First-principles data

When alpha-PbO2-type TiO2 (temperature: 300, bands: hse06, carriers: holes, doping: 19) is calculated with AMSET (r2SCAN's bands fitted to HSE06's, without spin-orbit coupling), the AMSET hole drift mobility at room temperature is 51 cm²/Vs, the AMSET hole mobility along the second-best axis at room temperature is 16 cm²/Vs, the POP share of the total hole scattering rate at room temperature (pure crystal) is 92 %, the polar optical phonon scattering rate of holes in the pure crystal at room temperature is 24.1 per ps, the hole mobility at p = 10¹⁹ cm⁻³ and 300 K (AMSET) is 49 cm²/Vs and the σ (p = 10¹⁹ cm⁻³, 300 K, AMSET) is 78 S/cm.

We ran GGA-PBEsol on PrAu3In2 [P63/mmc] (remark: 4f moments left out) and found that its magnetic moment per atom is 0.0 Bohr magnetons per atom.

When mullite-type BiMn2O5 (temperature: 300, mass of: Bi, mass: 114.8) is calculated with Boltzmann equation in r2SCAN+U, with Bi's mass set to 114.8 (remark: without scattering by spins), the r2SCAN+U Boltzmann-transport lattice thermal conductivity κ_lat at room temperature, averaged over x, y and z, with the mass of one element artificially changed is 5.69 W/(m K), the lattice thermal conductivity along the most conductive direction at room temperature from the Boltzmann transport equation (r2SCAN+U, atomic mass of one element changed) is 6.66 W/(m K), the smallest principal value of the lattice thermal conductivity tensor at room temperature from the Boltzmann transport equation with r²SCAN+U and a modified mass for one element is 4.68 W/(m K), the r²SCAN+U Boltzmann-transport phonon thermal conductivity anisotropy factor (maximum/minimum) at room temperature with one element's atomic mass altered is 1.42, the r2SCAN+U BTE mean phonon thermal conductivity κ_ph at room temperature with no isotope disorder and the mass of one element substituted is 5.72 W/(m K) and the κ_lat(300 K) along the a axis from the BTE with r2SCAN+U force constants and mass substitution on one element is 4.68 W/(m K).

When an ordered SbBr2.5Cl0.5(100) slab [P1] is calculated with r2SCAN+rVV10, the surface energy γ is 0.1 J/m^2.

When the (111) surface of Mg2NiBeGe2 [P-4m2] (no spin) is calculated with r²SCAN, the surface energy γ is 1.0 J/m^2.

We ran r2SCAN+rVV10 on ZnIn2SnN4 [I-4] and found that its density is 6.77 g/cm3, its formation energy ΔE_cp relative to the most competing phases is 15 meV per atom and its cohesive energy per atom is 3.84 eV per atom.

When FeIrO2 [R-3m] is calculated with r2SCAN+U, the density is 10.50 g/cm3, the formation energy ΔE_cp relative to the most competing phases is 256 meV per atom and the total density of states (TDOS) at E_F is 0.46 per eV per atom.

We ran r2SCAN with the coupling to phonons on Zr6N5 [I4/mmm] and found that its electronic specific heat coefficient γ calculated with r2SCAN is 38.77 mJ/(mol K²).

We ran r2SCAN, at 300 K with vibrations on SrBe4ZrO7 [P63mc] and found that its phonon-corrected volume V at room temperature from the r2SCAN meta-GGA is 9.52 Å³ per atom.

When SrTi2O5 [Cmcm] is calculated with PBEsol, with HSE06's band energies, the hole transport relaxation time τ_h is 9 fs, the hole mobility μ_h along the most favorable axis, calculated with full matrix elements is 32 cm²/Vs, the abs(S) at n_h = 10¹⁸ cm⁻³ (same model) is 580 μV/K, the valence-band DOS mass m*_DOS based on HSE06 band energies is 3.69 m_e and the weighted hole mobility μ(m*_DOS/m_e)^(3/2) is 94 cm²/Vs.

When Li2Mg6O7 [Fm-3m] (temperature: 300) is calculated with Boltzmann equation in PET-MAD, on a structure that the potential relaxed and DFT didn't, the average lattice thermal conductivity at room temperature from the Boltzmann transport equation with a machine-learned potential is 8.86 W/(m K), the maximum directional lattice thermal conductivity κ_lat at room temperature (BTE with MLIP force constants) is 8.86 W/(m K), the phonon thermal conductivity κ_ph in the direction where it is lowest, from the Boltzmann equation with an ML potential at room temperature is 8.86 W/(m K), the ratio of maximum to minimum directional lattice thermal conductivity at room temperature from the Boltzmann transport equation with a machine learning interatomic potential is 1.00, the κ_L,avg (300 K, isotopically pure, BTE, MLIP) is 9.01 W/(m K) and the avg. phonon linewidth/frequency (300 K, BTE, ML potential) is 2.82 %.

When Sr2Te7O16 [P1] is calculated with r²SCAN, the bulk modulus is 25 GPa.

We ran r2SCAN+rVV10 on RuRhIn2 [Fm-3m] and found that its density is 11.11 g/cm3, its cohesive energy per atom is 4.76 eV per atom and its total density of states (TDOS) at E_F is 0.309 per eV per atom.

When SmMoO3 [R-3] is calculated with r2SCAN+U (remark: 4f moments left out), the maximum local moment m_max is 1.77 μB, the saturation magnetisation μ_0M_s is 0.00 T and the energy of the lowest non-ferromagnetic order relative to the ferromagnetic state is -30 meV per magnetic atom.

When an YTaB4(041) slab [Pbam] is calculated with r²SCAN, the vacuum work function is 3.9 eV.

When Na4SnO4 [P-1] is calculated with r²SCAN, the r2SCAN Boltzmann-transport lattice thermal conductivity κ_l along the best-conducting direction at room temperature is 3.43 W/(m K).

When Rb2AgInSb2 [Ibam] is calculated with r2SCAN+rVV10, the shear elastic modulus is 10 GPa and the Young's modulus E is 27 GPa.

We ran Boltzmann equation in PET-MAD, on a structure that the potential relaxed and DFT didn't on NaCu3HfSe4 [P-43m] (temperature: 300) and found that its average lattice thermal conductivity at room temperature from the Boltzmann transport equation with a machine-learned potential is 1.05 W/(m K), its maximum directional lattice thermal conductivity κ_lat at room temperature (BTE with MLIP force constants) is 1.05 W/(m K), its phonon thermal conductivity κ_ph in the direction where it is lowest, from the Boltzmann equation with an ML potential at room temperature is 1.05 W/(m K), its ratio of maximum to minimum directional lattice thermal conductivity at room temperature from the Boltzmann transport equation with a machine learning interatomic potential is 1.00, its κ_L,avg (300 K, isotopically pure, BTE, MLIP) is 1.05 W/(m K) and its avg. phonon linewidth/frequency (300 K, BTE, ML potential) is 6.46 %.

We ran r2SCAN+rVV10 on MgZn2BeS4 [I-42m] and found that its ΔH_f is -1.2 eV per atom.

When ordered W0.5Mo0.5O2 [Cmmm] is calculated with r2SCAN+U, the maximum local moment m_max is 1.74 μB, the saturation magnetisation μ_0M_s is 0.66 T and the energy of the lowest non-ferromagnetic order relative to the ferromagnetic state is 18 meV per magnetic atom.

We ran r²SCAN on an Y4ZrRuRhN(110) slab [Cc] and found that its surface energy γ is 1.3 J/m^2.

We ran r²SCAN on ordered Sr0.25Ca0.75Sb [P-62m] and found that its volume is 34 Å³ per atom.

When chrisstanleyite Ag2Pd3Se4 (temperature: 300) is calculated with Boltzmann equation in r2SCAN (remark: without scattering by electrons), the average κ_L at room temperature (BTE, r2SCAN) is 1.21 W/(m K), the minimum over directions of the lattice thermal conductivity κ_l at room temperature from r2SCAN Boltzmann transport is 1.09 W/(m K) and the ratio of largest to smallest principal lattice thermal conductivity at room temperature from the phonon Boltzmann equation at the r²SCAN level is 1.31.

We ran r2SCAN+rVV10 on PbPtSe [Pca21] and found that its magnetic moment per atom is 0.0 Bohr magnetons per atom.

We ran HSE on MnGe7O16 [Cmmm] and found that its maximum local moment m_max is 2.59 μB, its saturation magnetisation μ_0M_s is 0.00 T and its energy of the lowest non-ferromagnetic order relative to the ferromagnetic state is -2 meV per magnetic atom.

When the (210) surface of (BF3)(PF3) [P1] is calculated with r2SCAN+rVV10, the surface energy γ is 0.1 J/m^2.

When LiSiP3 [P-421m] is calculated with HSE, the ΔH_f is -0.3 eV per atom.

When LiScP2S6 [P-31c] is calculated with HSE06+D3, the magnetic moment per atom is 0.0 Bohr magnetons per atom.

We ran r2SCAN+rVV10 on the (100) surface of WTeI [F-43m] and found that its E_vac − E_VBM is 4.7 eV.

When Sr3In4Ga2As6 [P63mc] (gap: HSE06, wavelength: 380, period: 104, width: 31, height: 156) is calculated with r2SCAN with the gap of HSE06, with independent particles, the refractive index n of the film at 380 nm is 4.19 and the extinction coefficient κ of the film at a wavelength of 380 nm is 2.27.

We ran Boltzmann equation in r2SCAN+U on CuMoO2 [R-3m] (temperature: 300) (remark: without scattering by spins) and found that its Tr(κ_ph)/3 at room temperature from the phonon Boltzmann equation at the r2SCAN+U level is 24.44 W/(m K), its lattice thermal conductivity κ_l along the lowest-conductivity direction, calculated with r²SCAN+U at room temperature is 20 W/(m K) and its κ_L,max/κ_L,min (r2SCAN+U, 300 K) is 1.7.

When Tl8SeSBr4 [I-4] is calculated with r²SCAN, the high-frequency dielectric constant ε_∞ (r2SCAN) is 6.86.